Computed values

r2SCAN+rVV10//rev-vdW-DF2 predicts that the reaction SiH$_{3}$CH$_{3}$* → CH$_{3}$* + SiH$_{3}$* on Si-terminated C54-TiSi$_{2}$(111) precovered with 8.8 Br per nm² (1.36 nm² cell) (remark: the same calculation in rev-vdW-DF2 missed its lab check on clean surfaces' barriers; the surface itself rearranges; an adsorbed state may be short-lived; the layer has a lower arrangement that the search missed; the search may have missed a lower arrangement of the layer; may include a further rebuilding of the surface; the layer is metastable; only an estimate, as no saddle converged) has an activation barrier from the adsorbed reactant of 2.37 eV. r2SCAN+rVV10 with HSE06 band edges predicts that chromium incorporated on the gallium sublattice in ordered Ga$_{0.5}$Al$_{0.5}$Sb (P$\bar{4}$m2, tetragonal) (an ordered alloy) (remark: unreliable, as a larger cell changes the relaxation energy greatly; this method missed its lab check on levels) has a relaxation energy (hole capture at charge -1) of 0.14 eV and a mean phonon energy (hole capture at charge -1) of 15 meV. PW6B95-D3(BJ)//ωB97X-D3(BJ) predicts that the product complex of the gas-phase ligand exchange RuCl2(CO)3 + Zn(C2H5)2 → Ru(C2H5)Cl(CO)3 + Zn(C2H5)Cl (singlet) (remark: not checked against measurements) has an enthalpy at 298 K relative to the separated reactants of -220.6 kJ/mol. r²SCAN gives an O atom (bonded to 3 Ga; 3.94 Å from the defect) at an O vacancy holding two H (charge +2; as one H on metal and a hydroxyl; the missing O was bonded to 3 Ga; nearest metals Ga at 1.8 Å, Ga at 1.9 Å, Ga at 2.3 Å, Ga at 3.0 Å and Ga at 3.7 Å) in amorphous-phase Ga$_{2}$O$_{3}$ (remark: such values missed their lab check; a learned potential made the glass) a quadrupole coupling C_Q of ¹⁷O of 5.54 MHz and a field-gradient asymmetry η of 0.23. HSE06 predicts that an Al atom (bonded to 4 O at 1.75 to 1.79 Å; 1.9 Å from the defect's centre; 3.3 Å into the amorphous Al2O3 from the interface) at an O vacancy (charge 0; 1.7 Å into the amorphous Al2O3 from the interface) in a stack of Al2O3 on cation-terminated In0.5Ga0.5As(001) (remark: one small model of the interface; the alloy is an ordered stand-in; includes a wider rearrangement of the stack; its carriers may lie in a trap of the stack's own) has an intrinsic-atomic-orbital (IAO) charge of Al (ground state) of 1.33 e. r2SCAN+rVV10 gives a loss peak (mostly the O-H stretch of OH bonded to Si and Zr) in the infrared difference spectrum (after less before, reacting groups only, field normal to the surface, 20 cm-1 line width) of the step Zr-O-H* + Hf(NMe2)4 → Zr-O-Hf(NMe2)3* + HNMe2 (earlier: ZrCl4 binds at O-H and loses Cl as HCl, then H2O replaces the grafted group's Cl with OH, releasing HCl (three times)) on α-cristobalite SiO$_{2}$(101) with a single-silanol density of 4.9 nm⁻² (1.6 nm² cell) (remark: not checked against measurements; the product may have lower forms) an infrared intensity lost (per cell, as that of one line of the same height) of 13 km/mol. ωB97M-V//ωB97X-D3(BJ) predicts that Zn(CH$_{3}$)$_{2}$ + Si$_{2}$H$_{6}$ → Zn(SiH$_{3}$)(CH$_{3}$) + SiH$_{3}$CH$_{3}$ (silylation, gas phase) (remark: not checked against measurements) has a Gibbs energy of reaction at 400 °C and 1 bar of -40.0 kJ/mol. PBE0-D3(BJ)/SMD//B3LYP-D4 gives the breaking of the Si-N bond in a cluster model of SiCN, Si(CH$_{3}$)(OH)$_{2}$-NHSiH$_{3}$, on reaction with H$_{2}$F$_{3}$⁻ in the aqueous phase (3 further explicit waters, etchant at 1 mol/L, associative path) (remark: this method missed its lab check; ωB97M-V's Si-N barriers are far below those from measured etch rates) a Gibbs energy barrier at 25 °C (largest rise from the reactants or any minimum reached first) of 61.3 kJ/mol and a log10 of the Eyring rate per bond in s⁻¹ (25 °C, 1 mol/L of etchant) of 2.1. r2SCAN+rVV10//rev-vdW-DF2 gives CF$_{3}$C(O)CHC(CF)O* → CF$_{2}$C(O)CHC(CF)O* + F*, Al/Cu-terminated η2-CuAl(001), axes b < c < a (remark: the same calculation in rev-vdW-DF2 missed its lab check) an activation barrier from the adsorbed reactant of 0.23 eV. r2SCAN on HSE06 geometries predicts that chromium incorporated on the lanthanum sublattice in hexagonal lanthanum oxide (charge -2, spin 5/2, about C1 symmetry, nucleus: La with 8 O at 2.35 to 2.92 Å, 5.52 Å from the atom with the most spin) (remark: hardly checked against measurements for such a metal; this charge is never the stable one; the ground state is unsure; the isotropic part lacks core polarization) has an isotropic ¹³⁹La hyperfine coupling a of 2.54 MHz and an axial ¹³⁹La hyperfine coupling b (A∥ = a + 2b) of 0.28 MHz. PBEsol predicts that a random distribution of interstitial fluorine in zirconium trialuminide (Al$_{3}$Zr) (I4/mmm, tetragonal) (D023 structure, 5.8 per 100 lattice sites) has a density of 4.13 g/cm³ and a volume change from the perfect crystal with as many sites (uncertain by 0.5 points or more) of 4.0 %. r2SCAN+rVV10 predicts that layered hexagonal phase of GaN containing magnesium at 12.5% and tin at 12.5% of the cation sites, constrained to stay flat (stress-free, one quasi-random Ga36Mg6Sn6N48 cell) has a mean Bader charge of Ga of 1.69 e, a mean Bader charge of Sn of 2.14 e, a mean Bader charge of Mg of 1.71 e and a mean Bader charge of N of -1.75 e. harmonic transition-state theory on rev-vdW-DF2 gives the decomposition of adsorbed cyclo[CH$_{2}$CH$_{2}$CHCHCH] to adsorbed cyclopentadiene and adsorbed H on Ir(100) (remark: this method missed its lab check on barriers) a log10 of the forward rate constant in s⁻¹ (200 °C) of 12.5, a log10 of the forward rate constant in s⁻¹ (300 °C) of 12.7, a log10 of the forward rate constant in s⁻¹ (400 °C) of 12.7 and a log10 of the backward rate constant in s⁻¹ (300 °C, per site at unit coverages) of 4.8. scalar-relativistic r2SCAN gives a neutral Ta atom interacting with a neutral Pb atom in vacuum (lowest electronic state found, positive if the Pb end is positive) a dipole moment (1 Å apart) of -5.48 D, a dipole moment (1.1 Å apart) of -5.79 D, a dipole moment (1.2 Å apart) of -3.38 D, a dipole moment (1.3 Å apart) of -3.52 D, a dipole moment (1.4 Å apart) of -3.32 D and a dipole moment (1.5 Å apart) of -2.94 D. HSE06 gives molybdenum incorporated on the cadmium sublattice in zinc blende cadmium telluride (F$\bar{4}$3m, cubic) (net spin 3 μB at charge +1 and 4 μB at charge 0) (remark: such barriers missed their lab check, and real ones can be far lower) a Marcus capture barrier (electron capture at charge +1) of 0.09 eV and a Marcus capture barrier (hole capture at charge 0) of 0.28 eV. HSE06-D3(BJ)//r2SCAN+rVV10 predicts that the reaction PH3(g) → PH2* + H* (dissociative adsorption) at the two atoms of one dimer (bare Si and bare Si) on 3C-SiC(001)-2x1, H-covered except at the site (1.52 nm² cell) (remark: not checked against measurements) has an adsorption energy before reaction (negative if bound) of -1.39 eV and a reaction energy (from the separated reactants to the product) of -3.49 eV. HSE06 predicts that an Al vacancy near the interface of SiO2 on the polar faces of Al0.25Ga0.75N (3.1 Å into the Al0.25Ga0.75N from interface 1, the metal face, (0001), of Al0.25Ga0.75N against SiO2, at a site bonded to 4 N) (remark: one site in one model; not converged with the cell's size; this method missed its lab check) has a vertical level above valence band of Al0.25Ga0.75N (charge -1 to -2) of 2.60 eV, a relaxation energy after the vertical transition (charge -1 to -2) of 0.73 eV, a vertical level above valence band of Al0.25Ga0.75N (charge -2 to -1) of 1.23 eV, a relaxation energy after the vertical transition (charge -2 to -1) of 0.64 eV and a mass-weighted displacement ΔQ between the charge states (-1/-2) of 2.3 amu^½ Å. ωB97M-V/SMD//B3LYP-D4 predicts that aqueous-phase scission of the gallium–nitrogen bond in Ga(OH)F(H$_{2}$O)-NHGa(OH)$_{2}$(H$_{2}$O) (a molecular model for GaN) by HF (3 further explicit waters, etchant at 1 mol/L, a path on which the metal first binds the new group) (remark: this method missed its lab check; the change with temperature is unreliable; the metal has fewer neighbors than in many solids, so may react far more easily than its film; the metal may hold too few waters; ωB97M-V's barriers on metals are below measured ones; forms with a further bridge, which can be much lower, were left out) has a Gibbs energy barrier at 80 °C (largest rise from the reactants or any minimum reached first) of 62.7 kJ/mol and a log10 of the Eyring rate per bond in s⁻¹ (80 °C, 1 mol/L of etchant) of 3.6. DD-PBE0 on HSE06 geometries predicts that aluminum incorporated on the silicon sublattice next to phosphorus incorporated on the silicon sublattice in disilicon dinitride oxide (Si$_{2}$N$_{2}$O) (Cmc2$_{1}$, orthorhombic) (charge +1, spin 1/2, about C1 symmetry, nucleus: P with 1 O at 1.52 Å and 3 N at 1.64 to 1.65 Å, part of the defect, 4.05 Å from the atom with the most spin) has a net spin on the atom (in its Voronoi cell) of 0.000 electrons. r²SCAN predicts that an O atom (bonded to 1 In and 2 Zn; 3.13 Å from the defect) at interstitial H (charge -1; as a hydroxyl; nearest metals Ga at 2.3 Å, In at 2.7 Å, In at 2.8 Å, In at 3.1 Å and Ga at 3.2 Å) in amorphous 2:3:1 indium-gallium-zinc oxide (remark: not checked against measurements; a learned potential made the glass; it may ionize in a larger cell; metals trap two of the electrons, and in HSE06 such forms are almost never as stable as charge +1; without the cell's charged background, about 0.2 eV higher per unit of positive charge; with the core hole its sign may differ) has an initial-state O 1s binding-energy shift (relative to its element's mean in the defect-free film) of -0.44 eV and an initial-state O 1s binding-energy shift (relative to the same atom without the defect) of -0.14 eV. DD-PBE0 gives interstitial O in amorphous In-Ga oxide (In:Ga = 1:1) (at a site where it rests at charge 0 as a peroxide ion, with O bonded to In at 2.26 Å, In at 2.31 Å, In at 2.41 Å, and O bonded to In at 2.16 Å, In at 2.30 Å, Fermi level at the conduction band minimum, against ½O2) (remark: a learned potential made the glass; not checked against measurements, and a related check on crystals missed; a single hole may be bound too weakly; one site in one model; a lower form of another sort isn't counted) a formation energy (charge -1) of 0.05 eV. HSE06 on r2SCAN+rVV10 geometries gives layered hexagonal (held flat) AlN with Li on 8.33% of the cation sites and V on 8.33% of the cation sites (stress-free, one quasi-random Al40Li4V4N48 cell) (remark: not checked against measurements) a highest filled level relative to the wurtzite phase's (aligned at the anions) of 0.66 eV and a lowest empty level relative to the wurtzite phase's (aligned at the anions) of 0.80 eV. r²SCAN predicts that (10$\bar{1}$0) cleavage of silicon (Si) (P6$_{3}$/mmc, hexagonal) (hexagonal-diamond structure, cut between atomic planes 2.21 Å apart) has a rigid separation energy (at a rigid opening of 0.15 Å) of 0.102 J/m², a rigid separation energy (at a rigid opening of 0.3 Å) of 0.345 J/m², a rigid separation energy (at a rigid opening of 0.45 Å) of 0.661 J/m², a rigid separation energy (at a rigid opening of 0.6 Å) of 1.010 J/m², a rigid separation energy (at a rigid opening of 0.8 Å) of 1.475 J/m² and a rigid separation energy (at a rigid opening of 1.05 Å) of 1.996 J/m². r2SCAN+rVV10 gives a surface Ge atom (bonded to 3 Ge, and to N of the adsorbate; 0.5 Å below the adsorbate-free surface's top heavy atom; one of 2 alike) beside the adsorbed product of the step Hf(NMe2)3* → Hf(NMe2)2* + NMe2* (earlier: Hf(NMe2)4 dissociates at its bond to NMe2) on bare Ge(100) p(2×2) surface with tilted dimers (coverage 0.78 per nm²) (remark: the product may have lower forms) a shortest bond length Ge-Ge of 2.45 Å, a longest bond length Ge-Ge of 2.51 Å and a bond length Ge-N (to the adsorbate) of 1.88 Å.